Calculated properties

AgAsSe (P2$_{1}$/m) / SevenNet-0 (machine-learned potential) (remark: doubtful: it relaxed to a cell whose proportions differ from the given one's by over 8%; without LO-TO splitting) / ω$_{max}$(Γ): 235 cm-1
indium(I) bromide (Cmcm), -1.5% (010) biaxial strain / PET-OMAD-S+D3(BJ) (machine-learned potential) (remark: without LO-TO splitting) / ω$_{max}$(Γ): 110 cm-1
C4H4N8 (P21/c) / r2SCAN+D3(BJ) (remark: without LO-TO splitting) / ω$_{max}$(Γ): 3307 cm-1
ZnRu$_{3}$Hf$_{8}$ (P4/mmm) / MACE-MPA-0 (machine-learned potential) (remark: without LO-TO splitting) / ω$_{max}$(Γ): 167 cm-1
MgMnCuPt (F-43m) / hybrid DFT (HSE06) (remark: not the ground state; without LO-TO splitting) / ω$_{max}$(Γ): 279 cm-1
LiHg2AlSe4 (I-4) / DFT-PBEsol (remark: without LO-TO splitting) / ω$_{max}$(Γ): 365 cm-1
Co$_{2}$NiTi (P4/mmm) / DFT-PBEsol (remark: without LO-TO splitting) / ω$_{max}$(Γ): 287 cm-1
CuSiPS (R3m) / DFT-PBEsol (remark: without LO-TO splitting) / ω$_{max}$(Γ): 545 cm-1
AgLuOSe (P4/nmm) / DFT (r2SCAN) (remark: without LO-TO splitting) / ω$_{max}$(Γ): 534 cm-1
ZnMgAsH (R-3m) / MACE-MPA-0 (machine-learned potential) (remark: without LO-TO splitting) / ω$_{max}$(Γ): 1462 cm-1
NbZrHfN$_{2}$ (R3m) / PET-OMat-S (machine-learned potential) (remark: without LO-TO splitting) / ω$_{max}$(Γ): 504 cm-1
CuSc$_{2}$Mg$_{2}$ (I4/mmm) / DFT (LDA) (remark: without LO-TO splitting) / ω$_{max}$(Γ): 269 cm-1